| Compound | Symmetry | Theory | Result |
|---|---|---|---|
| monoclinic ZnTa2O5 | P21/c, No. 14 | DFT-r2SCAN | calculated band gap 0.00 eV |
| cubic Cu6ThO8 | Fm-3m, No. 225 | r2SCAN+U | net magnetic moment 0.00 μB per atom |